Computed values

thermal ALD of RhAl on Al/Rh-terminated RhAl(110) from Rh(acac)(CO)2, then Al(CH3)3, then H2 (doses: 10 Pa for 2 s then 100 Pa for 10 s then 100 Pa for 10 s, with 5 s purges, acac: acetylacetonate) was studied in a mean-field microkinetic model on r²SCAN+rVV10//rev-vdW-DF2 (worse than guessing on published processes) (remark: this model missed its lab check; the model has no sink for the precursor's carbon, so any that stays limits growth; saturation is unsure, as dense layers rebuild the surface; self-limited growth, off the film's composition, with solid Al2O3 favoured; not yet steady), where its net Al atom uptake per ALD cycle at 200 °C equals 0.012 atoms/nm² and its net Rh atom uptake per ALD cycle at 200 °C equals 0.64 atoms/nm².